Crystal, System, Theory, Remark, Length of the new Cl-Si bond in the product [Å]
(101) face of α-cristobalite (SiO2) bearing 4.9 chlorine atoms per square nanometer, "reaction MoCl5 → MoCl4(Cl)* + Cl* (in which the surface's Si-Cl bond parts, with what it took from the surface in brackets), cell footprint 1.63 nm²", r²SCAN+rVV10, -, 2.02
β-Si3N4(0001) with 6.0 Cl and 6.0 NH per nm², "reaction HfCl4 → HfCl4 (which only trades Cl with the surface, and is left with no bond to it), 1.50 nm² cell", r²SCAN+rVV10, "a product has no bond to the surface, and might desorb", 2.08